Relaxed structures from a DFT study of an O vacancy near the interface of amorphous SiO2 on β-Ga2O3(010)

They can include metastable forms and reference structures, such as a clean host or a free molecule. Learned potentials proposed many of the starting structures, and made any amorphous part.

A periodic cell (Ga64O175Si40, charge +1, net moment 1 μB), relaxed in r2SCAN:
279
Lattice="12.2476 0 0 -2.7362 11.2917 0 0 0 24.9266" pbc="T T T"
O 1.261 3.108 0.225
O 8.747 5.113 0.32
Ga 9.874 6.691 0.34
O 9.946 2.728 0.479
Ga 0.228 4.546 0.635
Ga 6.768 5.139 0.561
O 7.717 10.505 0.586
Ga 4.124 0.827 0.675
O 8.481 8.056 0.742
O 6.129 1.292 0.819
O 5.31 4.173 0.769
O 4.624 7.038 0.807
O 3.981 9.608 0.786
O 1.145 6.106 0.875
O 0.332 8.736 0.861
O 2.218 0.649 1.009
Ga 5.584 10.341 1
Ga -2.178 11.229 1.052
Ga 2.899 6.419 1.215
O -1.494 6.785 1.984
O -0.711 4.127 2.209
Ga 0.4 7.475 2.168
Ga 2.937 9.554 2.237
O -2.214 9.794 2.211
O 0.002 1.21 2.329
Ga 4.487 3.827 2.288
O 6.956 5.917 2.308
O 1.761 10.922 2.342
Ga 7.113 1.537 2.392
Ga 1.896 1.811 2.433
O 3.801 2.12 2.358
O 7.84 3.232 2.374
Ga 9.757 3.407 2.411
Ga 5.677 7.215 2.426
O 6.36 8.935 2.351
O 8.384 0.193 2.499
O 3.19 5.144 2.5
O 2.408 7.744 2.469
Ga 8.3 9.066 2.469
O 9.258 4.824 3.74
Ga 9.9 6.568 3.654
Ga -1.06 9.955 3.714
Ga 11.243 0.895 3.807
O 1.562 2.992 3.842
Ga 0.295 4.312 3.766
Ga 7.253 4.578 3.77
O 0.889 6.062 3.842
O 8.626 7.884 3.847
O 0.041 8.506 3.758
O 3.985 9.651 3.834
O 2.286 0.424 3.883
Ga 4.302 0.691 3.863
O 6.125 1.302 3.908
O 10.016 2.256 3.85
O 5.428 4.001 3.887
O 4.721 6.95 3.939
Ga 5.812 10.229 3.942
O 7.845 10.436 3.873
Ga 2.872 6.324 4.006
Ga 1.799 1.723 5.338
O 7.763 3.205 5.349
O -0.684 4.047 5.301
O 7.029 5.719 5.35
O -1.444 6.732 5.267
Ga 0.376 7.366 5.333
O -2.028 9.723 5.304
O -0.031 1.106 5.362
Ga 7.142 1.456 5.424
O 3.785 1.989 5.381
Ga 9.733 3.445 5.365
Ga 4.412 3.757 5.418
Ga 5.786 7.062 5.446
O 2.363 7.636 5.406
O 6.365 8.848 5.376
Ga 8.383 9.107 5.373
Ga 2.991 9.399 5.352
O 1.739 10.741 5.381
O 8.361 0.085 5.45
O 3.159 5.111 5.457
O 9.977 2.2 6.832
O 1.57 2.897 6.827
Ga 0.342 4.255 6.809
O 9.244 4.731 6.818
Ga 9.8 6.506 6.805
O 8.6 7.896 6.832
O 2.305 0.373 6.9
Ga 4.278 0.62 6.9
Ga 11.217 0.864 6.883
O 6.095 1.205 6.918
Ga 7.24 4.501 6.859
O 0.91 6.01 6.893
O 0.138 8.488 6.9
O 3.971 9.566 6.91
Ga -1.038 9.886 6.858
Ga 5.828 10.133 6.904
O 7.861 10.401 6.887
O 5.391 3.928 6.978
Ga 2.92 6.276 6.975
O 4.785 6.865 6.971
Ga 1.793 1.704 8.286
O 7.755 3.096 8.332
Ga 9.762 3.335 8.33
O -0.652 3.95 8.318
Ga 8.364 9.083 8.337
O 8.331 0.053 8.408
O 0.003 0.999 8.409
O 7.116 5.692 8.385
O -1.474 6.643 8.376
Ga 0.36 7.252 8.43
O 2.347 7.594 8.429
O 6.35 8.827 8.402
Ga 2.954 9.359 8.441
O -2.033 9.643 8.399
Ga 7.068 1.379 8.464
O 3.768 1.996 8.472
O 3.145 5.079 8.473
Ga 5.837 7.015 8.503
O 1.729 10.736 8.475
Ga 4.454 3.787 8.605
O 1.474 2.769 9.823
Ga 0.301 4.175 9.848
O 9.347 4.579 9.752
O 8.552 7.818 9.766
Ga 5.807 10.145 9.842
Ga 4.214 0.708 9.945
O 10.111 2.106 9.863
Ga 7.376 4.384 9.866
O 0.899 5.899 9.943
Ga 9.747 6.403 9.887
O 7.848 10.365 9.896
O 2.299 0.181 10.013
Ga 11.293 0.756 9.973
O 6.032 1.217 9.995
Ga 2.899 6.296 9.967
O 4.787 6.901 9.991
O 3.944 9.616 9.966
Ga -1.073 9.709 9.967
O 5.527 4.123 10.079
O -0.072 8.213 10.058
O 7.871 3.136 11.232
Ga 1.795 1.643 11.271
Ga 9.745 3.237 11.313
O 2.397 7.547 11.333
Ga 8.142 8.787 11.293
O 8.17 0.136 11.434
O 3.645 1.849 11.438
O -0.608 3.81 11.442
O 3.498 5.074 11.362
Ga 5.315 5.768 11.359
O 7.238 5.756 11.365
O -2.307 9.583 11.447
Ga 7.016 1.582 11.529
O 6.305 9.157 11.489
Ga 3.089 9.197 11.57
O 0.111 0.819 11.652
O 9.865 6.163 11.701
Ga 0.601 7.134 11.65
O 1.64 10.353 11.877
Ga 3.499 3.507 12.174
Si 8.415 6.268 12.457
Si 5.564 10.199 12.535
O 1.689 3.149 12.568
Si -2.216 10.762 12.562
Si 0.341 4.119 12.789
O 0.644 5.669 12.793
O 8.151 7.8 12.828
O 0.011 8.435 12.817
O 9.799 2.396 12.932
O 6.034 1.568 13.022
O 4.169 9.579 12.977
Si 0.586 9.897 13.028
O -0.671 11 13.001
O 5.095 6.295 13.128
O 4.682 3.766 13.718
O 8.446 5.3 13.745
O 9.047 10.478 13.775
O 6.437 10.739 13.753
O -0.35 3.48 14.1
Si 5.798 2.553 14.224
Si 10.524 2.639 14.334
Si 4.599 5.391 14.318
O 1.189 9.898 14.593
Si 7.751 10.953 14.645
O 7.083 3.319 14.766
O 3.037 5.447 14.828
Si 8.299 4.355 15.033
O 10.76 1.192 15.053
O 5.059 1.776 15.415
O 9.628 3.522 15.351
O 5.537 5.545 15.599
O 1.282 7.342 15.632
Si 1.268 8.937 15.855
O 7.507 10.008 15.924
Si 2.329 6.147 16.099
O 7.987 5.23 16.355
O 4.878 9.294 16.414
Si 6.618 5.989 16.717
O 6.848 7.576 16.664
O 3.542 7 16.808
Si 6.483 9.13 16.791
Si 4.613 1.984 16.939
O 3.083 1.481 17.036
Si 3.662 8.562 17.135
O 0.493 9.457 17.139
O 1.65 5.124 17.157
O 4.721 3.543 17.377
O 5.536 1.112 17.95
O 6.124 5.556 18.2
O 0.796 1.859 18.301
O 6.503 9.61 18.316
O 10.495 2.072 18.353
Si 2.321 1.389 18.457
O 7.937 1.959 18.471
O 8.778 10.939 18.54
Si 5.277 4.288 18.726
O -0.519 5.221 18.745
Si 1.081 5.362 18.694
O 3.394 8.783 18.692
Si -0.058 9.643 18.686
O -1.308 8.657 18.837
Si 11.722 1.21 18.935
O 1.53 6.898 18.946
O -0.459 11.156 18.949
Si 6.491 1.672 19.15
Si 9.229 2.583 19.213
Si 7.706 9.983 19.315
O 9.385 4.178 19.393
O 3.11 2.306 19.514
O 6.045 3.17 19.607
O 4.091 4.78 19.699
Si 2.221 8.146 19.677
O 8.434 8.622 19.728
O 1.109 9.309 19.746
O 1.619 4.401 19.88
Si 10.567 5.165 19.882
O 9.863 6.582 20.027
Si 9.94 8.163 20.014
Si 3.022 3.713 20.328
O 6.433 0.64 20.375
O 11.673 1.254 20.568
O 7.083 10.71 20.601
O 9.197 1.977 20.71
O 2.752 7.713 21.11
Si 10.226 0.854 21.262
O -0.984 4.859 21.327
O -1.766 8.757 21.409
Si 5.752 0.318 21.822
O 4.244 0.889 21.822
O 3.29 3.37 21.878
O 3.211 10.031 22.093
Si 2.901 8.512 22.526
O 10.14 0.761 22.811
Si 3.473 1.972 22.784
Si 11.132 4.26 22.812
O -0.143 2.982 22.922
O 6.575 1.109 22.956
O 1.938 1.46 23.003
O 9.57 3.813 22.963
Si -1.97 8.746 23.004
O 4.147 7.73 23.238
O 8.78 9.383 23.329
O 1.558 8.349 23.404
O 10.228 7.268 23.612
O -0.82 9.649 23.676
Si 0.817 2.133 23.914
O 6.434 6.305 24.075
O 4.132 2.153 24.214
O -0.883 5.083 24.212
Si 5.339 7.447 24.261
Si 7.04 1.502 24.411
O 7.518 3.071 24.356
Si 9.001 3.694 24.449
O 6.246 8.848 24.361
Si 0.668 9.376 24.365
O 1.522 10.71 24.429
O -0.116 0.911 24.539
Ga 10.235 0.964 24.564
Si 7.847 9.118 24.593
O 8.371 0.597 24.785

A periodic cell (Ga64O175Si40, charge +1, net moment 1 μB), relaxed in r2SCAN:
279
Lattice="12.2476 0 0 -2.7362 11.2917 0 0 0 24.9266" pbc="T T T"
O 1.243 3.13 0.202
O 8.729 5.127 0.322
Ga 9.861 6.699 0.336
O 9.929 2.736 0.477
Ga 0.21 4.558 0.634
Ga 6.748 5.147 0.557
O 7.695 10.516 0.571
Ga 4.107 0.849 0.674
O 8.464 8.066 0.735
O 6.112 1.304 0.818
O 5.288 4.184 0.77
O 4.606 7.046 0.808
O 3.966 9.618 0.78
O 1.129 6.117 0.873
O 0.32 8.759 0.881
O 2.203 0.665 1.007
Ga 5.569 10.353 0.991
Ga -2.192 11.244 1.04
Ga 2.884 6.422 1.218
O -1.506 6.79 1.98
O -0.722 4.13 2.21
Ga 0.388 7.48 2.169
Ga 2.922 9.559 2.232
O -2.229 9.805 2.201
O -0.01 1.217 2.327
Ga 4.472 3.832 2.291
O 6.941 5.921 2.306
O 6.348 8.941 2.346
O 1.751 10.93 2.343
Ga 7.098 1.541 2.393
Ga 1.886 1.807 2.445
O 3.79 2.125 2.358
O 7.828 3.235 2.375
Ga 9.746 3.408 2.411
Ga 5.664 7.221 2.424
O 8.37 0.199 2.493
O 3.172 5.145 2.502
O 2.396 7.748 2.469
Ga 8.289 9.07 2.464
O 9.247 4.825 3.739
Ga 9.89 6.568 3.651
Ga -1.073 9.955 3.705
Ga 11.234 0.896 3.805
O 10.007 2.256 3.849
O 1.553 2.991 3.85
Ga 0.286 4.311 3.768
Ga 7.243 4.581 3.767
O 0.879 6.061 3.844
O 8.617 7.886 3.84
O 0.028 8.506 3.758
O 3.975 9.652 3.828
O 2.276 0.422 3.884
Ga 4.295 0.688 3.868
O 6.115 1.303 3.911
O 5.417 4.002 3.888
O 4.71 6.949 3.939
Ga 5.802 10.23 3.934
O 7.834 10.438 3.868
Ga 2.862 6.323 4.01
Ga 1.792 1.719 5.345
O -0.692 4.044 5.304
O 7.021 5.716 5.35
O -1.453 6.729 5.264
Ga 0.367 7.363 5.33
Ga 2.983 9.395 5.346
O -2.039 9.721 5.298
O 8.353 0.082 5.446
O -0.039 1.104 5.359
Ga 7.134 1.453 5.426
O 3.777 1.985 5.383
O 7.755 3.202 5.351
Ga 9.725 3.441 5.366
Ga 4.404 3.753 5.421
Ga 5.778 7.06 5.444
O 2.354 7.633 5.406
O 6.357 8.845 5.37
Ga 8.373 9.104 5.369
O 1.733 10.738 5.384
O 3.152 5.107 5.46
O 9.971 2.194 6.83
O 1.565 2.89 6.835
Ga 0.337 4.246 6.812
O 9.237 4.725 6.819
Ga 9.792 6.501 6.801
O 8.592 7.89 6.827
Ga -1.046 9.88 6.85
O 2.299 0.365 6.9
Ga 4.272 0.614 6.908
Ga 11.211 0.859 6.88
O 6.089 1.198 6.921
Ga 7.233 4.495 6.859
O 0.906 6.002 6.897
O 0.131 8.482 6.896
O 3.966 9.559 6.903
Ga 5.822 10.128 6.898
O 7.853 10.396 6.883
O 5.384 3.92 6.98
Ga 2.916 6.266 6.98
O 4.78 6.856 6.97
Ga 1.793 1.692 8.294
O 7.75 3.085 8.336
Ga 9.758 3.327 8.329
O -0.657 3.944 8.32
Ga 8.357 9.075 8.334
O 8.325 0.045 8.405
O -0.001 0.991 8.405
O 7.112 5.68 8.386
O -1.48 6.635 8.371
Ga 0.356 7.245 8.425
O 2.346 7.583 8.428
O 6.344 8.819 8.394
Ga 2.951 9.348 8.433
O -2.041 9.634 8.391
Ga 7.06 1.369 8.468
O 3.767 1.981 8.479
O 3.146 5.069 8.483
Ga 5.837 7.007 8.497
O 1.723 10.723 8.477
Ga 4.453 3.771 8.61
O 1.47 2.761 9.828
Ga 0.297 4.166 9.85
O 9.346 4.567 9.756
O 8.539 7.803 9.759
Ga 5.804 10.135 9.837
O 10.109 2.094 9.854
Ga 7.379 4.367 9.869
Ga 9.741 6.393 9.88
O 7.838 10.354 9.89
O 2.289 0.178 10.006
Ga 4.211 0.677 9.964
Ga 11.289 0.742 9.966
O 6.026 1.208 10
O 0.898 5.889 9.953
Ga 2.903 6.289 9.973
O 4.792 6.895 9.989
O -0.07 8.208 10.046
O 3.943 9.604 9.956
Ga -1.074 9.7 9.954
O 5.528 4.113 10.086
O 7.875 3.121 11.244
Ga 1.794 1.636 11.279
Ga 9.75 3.207 11.313
O 2.394 7.539 11.331
Ga 8.134 8.764 11.294
O 8.159 0.127 11.432
O 3.644 1.849 11.443
O -0.609 3.806 11.448
O 3.515 5.087 11.389
O 7.254 5.735 11.366
Ga 5.333 5.769 11.354
O -2.316 9.568 11.424
Ga 7.006 1.572 11.536
O 6.298 9.146 11.49
O 0.099 0.811 11.64
Ga 0.598 7.12 11.647
Ga 3.074 9.195 11.553
O 9.88 6.169 11.694
O 1.617 10.361 11.818
Ga 3.513 3.509 12.178
Si 8.433 6.248 12.457
Si 5.549 10.188 12.529
Si -2.233 10.746 12.538
O 1.702 3.153 12.566
Si 0.344 4.109 12.793
O 0.642 5.662 12.812
O 8.148 7.777 12.83
O 0.017 8.437 12.795
O 9.832 2.326 12.911
O 6.004 1.585 13.021
O 4.145 9.582 12.964
Si 0.575 9.907 12.995
O -0.689 11.003 12.965
O 5.149 6.323 13.122
O 8.485 5.266 13.738
O 9.024 10.429 13.738
O 4.695 3.803 13.751
O 6.413 10.725 13.754
O -0.33 3.429 14.091
Si 5.799 2.563 14.235
Si 10.555 2.568 14.314
Si 4.708 5.433 14.336
O 1.19 9.951 14.527
Si 7.742 10.896 14.633
O 7.107 3.296 14.762
O 3.169 5.602 14.938
O 10.786 1.127 15.049
Si 8.35 4.307 15.02
O 9.657 3.446 15.324
O 5.051 1.801 15.431
O 5.694 5.566 15.584
O 7.485 9.925 15.89
Si 1.594 9.548 16.007
O 2.358 7.947 16.194
O 8.102 5.154 16.369
Si 2.665 6.14 16.357
O 4.914 8.963 16.413
Si 6.756 5.93 16.765
O 7.048 7.507 16.777
Si 6.523 9.02 16.798
O 3.061 1.525 17.036
Si 4.598 2.016 16.955
O 0.417 9.544 17.1
O 1.587 5.266 17.156
Si 3.771 8.208 17.231
O 3.917 6.585 17.3
O 4.713 3.577 17.392
O 5.503 1.128 17.964
O 6.278 5.454 18.237
O 0.758 1.926 18.281
O 6.487 9.607 18.288
O 10.458 2.153 18.355
Si 2.28 1.446 18.453
O 7.902 1.985 18.486
O 8.723 11.007 18.487
Si 1.022 5.435 18.727
O 3.367 8.742 18.674
Si -0.076 9.72 18.659
Si 5.299 4.287 18.756
O -0.566 5.223 18.753
O -1.303 8.71 18.844
Si 11.682 1.268 18.91
O 1.42 6.973 18.992
O -0.516 11.221 18.958
Si 6.465 1.661 19.169
Si 9.186 2.635 19.223
Si 7.678 10.035 19.282
O 9.319 4.232 19.411
O 3.072 2.367 19.503
O 5.992 3.136 19.658
O 4.113 4.816 19.712
Si 2.175 8.21 19.685
O 8.442 8.708 19.738
O 1.114 9.418 19.712
O 1.624 4.478 19.878
Si 10.514 5.206 19.89
O 9.84 6.638 20.011
Si 9.94 8.221 20.014
Si 3.019 3.767 20.329
O 6.423 0.612 20.379
O 11.644 1.283 20.544
O 7.027 10.768 20.551
O 9.175 2.03 20.722
O 2.695 7.76 21.119
Si 10.197 0.887 21.244
O -1.03 4.901 21.332
O -1.757 8.783 21.419
Si 5.731 0.332 21.831
O 4.23 0.919 21.813
O 3.273 3.405 21.876
O 3.188 10.052 22.134
Si 2.868 8.531 22.545
O 10.128 0.761 22.793
Si 3.455 1.999 22.777
Si 11.103 4.281 22.811
O -0.17 3.004 22.904
O 6.555 1.141 22.952
O 1.918 1.486 22.986
O 9.544 3.826 22.966
Si -1.986 8.763 23.01
O 4.115 7.732 23.241
O 8.755 9.386 23.318
O 1.525 8.364 23.423
O 10.218 7.282 23.611
O -0.853 9.672 23.707
Si 0.794 2.155 23.896
O 6.409 6.31 24.07
O 4.112 2.173 24.209
O -0.91 5.095 24.217
Si 5.314 7.453 24.259
Si 7.02 1.52 24.41
O 7.497 3.09 24.365
O 6.225 8.853 24.353
Si 0.642 9.398 24.383
O 1.499 10.73 24.432
O -0.134 0.931 24.528
Ga 10.216 0.973 24.546
Si 8.983 3.707 24.454
Si 7.825 9.124 24.585
O 8.352 0.611 24.774

A periodic cell (Ga64O175Si40, charge +2), relaxed in r2SCAN:
279
Lattice="12.2476 0 0 -2.7362 11.2917 0 0 0 24.9266" pbc="T T T"
O 1.242 3.134 0.228
O 8.666 5.08 0.295
Ga 9.873 6.617 0.301
O 9.895 2.697 0.485
Ga 6.719 5.187 0.532
O 7.828 10.496 0.563
Ga 4.079 0.759 0.704
O 5.29 4.172 0.716
Ga 0.185 4.534 0.686
O 8.474 8.019 0.712
O 6.112 1.223 0.814
O 4.576 7.035 0.777
O 0.344 8.706 0.839
O 3.905 9.568 0.772
O 1.108 6.092 0.873
O 2.158 0.61 1
Ga 5.513 10.284 0.995
Ga -2.262 11.212 1.022
Ga 2.864 6.393 1.21
O -1.522 6.747 1.971
Ga 4.461 3.786 2.224
O -0.751 4.089 2.241
Ga 0.359 7.453 2.157
Ga 2.886 9.51 2.24
O -2.234 9.768 2.201
O -0.049 1.186 2.319
O 3.766 2.083 2.346
O 6.913 5.908 2.297
O 6.337 8.914 2.318
O 1.712 10.88 2.346
Ga 7.086 1.5 2.387
Ga 1.855 1.759 2.437
O 7.808 3.196 2.376
Ga 9.719 3.363 2.425
Ga 5.632 7.201 2.415
Ga 8.291 9.023 2.45
O 8.36 0.153 2.478
O 3.171 5.109 2.479
O 2.372 7.702 2.483
O 9.219 4.792 3.745
Ga 9.879 6.53 3.653
Ga -1.093 9.915 3.7
Ga 11.207 0.855 3.807
O 1.529 2.944 3.85
O 5.402 3.962 3.83
Ga 0.263 4.264 3.794
Ga 7.221 4.553 3.755
O 8.599 7.842 3.838
O 0.005 8.459 3.756
O 3.965 9.617 3.818
O 2.249 0.382 3.882
Ga 4.268 0.656 3.868
O 6.097 1.257 3.904
O 9.978 2.215 3.864
O 0.864 6.01 3.86
O 4.686 6.924 3.933
Ga 5.798 10.2 3.927
O 7.821 10.391 3.863
Ga 2.838 6.283 3.998
Ga 1.761 1.673 5.347
Ga 4.377 3.711 5.343
O -0.725 4.006 5.324
O -1.47 6.686 5.279
Ga 0.351 7.314 5.339
Ga 2.975 9.359 5.338
O -2.056 9.668 5.296
O 8.351 0.057 5.433
O -0.074 1.065 5.367
Ga 7.114 1.417 5.421
O 3.752 1.943 5.365
O 7.731 3.168 5.358
Ga 9.693 3.405 5.378
O 3.141 5.075 5.448
O 6.985 5.676 5.356
Ga 5.755 7.029 5.437
O 2.336 7.598 5.413
O 6.35 8.81 5.369
Ga 8.36 9.056 5.368
O 1.713 10.693 5.378
O 1.538 2.833 6.846
Ga 0.312 4.193 6.828
O 9.191 4.71 6.847
Ga 9.802 6.469 6.834
Ga -1.066 9.825 6.845
O 2.264 0.308 6.886
Ga 4.246 0.568 6.9
Ga 11.175 0.839 6.891
O 6.074 1.143 6.918
O 9.931 2.176 6.854
O 5.36 3.869 6.903
Ga 7.202 4.454 6.865
O 0.895 5.952 6.917
O 8.582 7.846 6.85
O 0.1 8.42 6.922
O 3.972 9.534 6.887
Ga 5.825 10.112 6.884
O 7.849 10.361 6.89
Ga 2.892 6.242 6.968
O 4.758 6.846 6.97
Ga 1.761 1.6 8.309
Ga 9.698 3.32 8.348
O -0.708 3.943 8.334
Ga 8.356 9.046 8.341
O 8.345 0.035 8.387
O -0.059 0.974 8.429
O 3.754 1.895 8.415
O 7.679 3.068 8.361
O -1.497 6.616 8.434
O 2.341 7.566 8.43
O 6.357 8.806 8.403
Ga 2.953 9.322 8.406
O -2.053 9.607 8.403
Ga 7.046 1.332 8.463
Ga 4.384 3.674 8.459
O 3.19 5.069 8.486
O 6.963 5.596 8.456
Ga 5.799 7.012 8.497
Ga 0.351 7.206 8.47
O 1.695 10.661 8.47
O 9.221 4.578 9.749
O 1.512 2.793 9.751
Ga 0.314 4.175 9.822
O 8.525 7.793 9.807
Ga 5.814 10.13 9.822
O 10.033 2.125 9.895
Ga 7.218 4.349 9.922
O 0.951 5.892 9.938
Ga 9.697 6.365 9.933
O 3.953 9.627 9.921
O 2.269 0.212 9.99
Ga 4.21 0.609 9.956
Ga 11.236 0.789 9.999
O 6.053 1.108 10.017
O 5.372 3.811 10.042
Ga 2.916 6.285 9.976
O 4.772 7.005 10.004
Ga -1.077 9.731 9.953
O 7.821 10.356 9.962
O -0.108 8.2 10.13
Ga 1.837 1.842 11.321
O 7.788 3.168 11.296
Ga 9.711 3.342 11.309
O 2.411 7.598 11.325
Ga 8.143 8.808 11.313
O 8.234 0.108 11.415
O 3.716 1.866 11.378
O -0.627 3.882 11.399
O -2.299 9.613 11.447
Ga 7.056 1.529 11.527
Ga 4.202 3.586 11.542
O 3.655 5.274 11.495
O 7.024 5.786 11.509
O 6.247 9.061 11.515
Ga 3.066 9.267 11.499
O 0.107 0.902 11.604
Ga 5.237 6.383 11.66
Ga 0.628 7.215 11.708
O 1.63 10.485 11.712
O 9.707 6 11.755
O 1.767 3.349 12.394
Si 8.301 6.245 12.537
Si 5.551 10.177 12.526
Si -2.233 10.855 12.495
Si 0.4 4.17 12.718
O 0.538 5.759 12.818
O 8.144 7.807 12.849
O 9.788 2.462 12.911
O 0.217 8.58 12.941
O 4.105 9.653 12.936
Si 0.614 10.112 12.932
O -0.681 11.134 12.9
O 6.118 1.517 13.083
O 4.909 6.628 13.444
O 5.157 3.956 13.465
O 9.055 10.523 13.722
O 6.428 10.7 13.745
O 8.282 5.331 13.873
O -0.232 3.407 14.006
Si 5.95 2.64 14.175
Si 10.611 2.649 14.268
Si 4.789 5.349 14.367
O 1.226 10.389 14.485
Si 7.753 10.949 14.614
O 7.282 3.141 14.9
O 10.743 1.193 15.009
Si 8.41 4.296 15.103
O 3.376 4.92 15.143
O 9.828 3.61 15.306
O 4.914 2.191 15.358
O 5.816 5.511 15.611
Si 1.337 9.591 15.816
O 7.533 9.977 15.88
O 2.506 8.585 16.056
O 5.027 8.832 16.384
O 8.16 5.067 16.511
Si 3.249 5.078 16.738
O 7.239 7.523 16.715
Si 6.869 5.971 16.764
Si 6.61 9.008 16.77
Si 4.486 2.264 16.879
O 0.382 9.853 17.021
O 2.978 1.771 17.069
O 3.788 6.539 17.11
Si 3.748 8.153 17.065
O 4.434 3.938 17.421
O 1.899 4.72 17.52
O 5.464 1.453 17.85
O 6.243 5.632 18.244
O 6.553 9.6 18.258
O 10.447 2.122 18.393
O 0.769 1.979 18.456
O 7.877 2.095 18.473
Si 2.314 1.603 18.558
O 3.433 8.589 18.576
O 8.787 11.014 18.56
Si -0.026 9.854 18.653
O -0.45 4.991 18.827
O -1.3 8.915 18.791
Si 5.293 4.532 18.883
Si 1.122 5.279 18.882
O 1.436 6.866 18.878
O 2.444 0.082 19.035
Si 11.677 1.278 18.998
Si 6.435 1.805 19.126
Si 9.188 2.641 19.256
Si 7.713 10.016 19.291
O 3.135 2.564 19.549
O 9.353 4.228 19.491
O 5.967 3.291 19.605
Si 2.22 8.104 19.568
O 1.199 9.358 19.552
O 10.027 6.674 19.743
O 8.475 8.674 19.716
O 4.119 5.002 19.855
Si 10.583 5.194 19.898
Si 10.001 8.246 19.936
O 1.66 4.582 20.243
O 6.301 0.726 20.292
Si 3.085 3.877 20.521
O 11.59 1.301 20.623
O 7.034 10.724 20.559
O 9.094 1.966 20.718
O 2.68 7.698 21.039
Si 10.138 0.854 21.275
O -1.079 5.029 21.409
O -1.724 8.715 21.38
Si 5.691 0.327 21.775
O 4.198 0.926 21.824
O 3.449 3.449 22.009
O 3.126 10.029 21.953
Si 2.849 8.516 22.448
O 10.058 0.743 22.817
Si 3.483 1.992 22.846
O 6.558 1.03 22.929
O -0.154 3.095 22.92
Si 11.069 4.334 22.859
O 1.916 1.567 22.965
O 9.533 3.809 22.976
Si -1.999 8.703 22.971
O 4.129 7.799 23.179
O 1.517 8.347 23.339
O 8.737 9.326 23.265
O 10.186 7.223 23.565
O -0.869 9.611 23.674
Si 0.783 2.196 23.899
O 6.386 6.353 24.04
Si 5.289 7.493 24.242
O 4.123 2.11 24.28
O 7.484 2.985 24.317
O -0.985 5.098 24.308
Si 0.635 9.351 24.337
Si 7.015 1.421 24.398
O 6.222 8.888 24.401
O 1.477 10.693 24.394
O -0.141 0.965 24.496
Si 8.937 3.648 24.452
Ga 10.212 0.942 24.571
Si 7.853 9.099 24.577
O 8.352 0.518 24.777
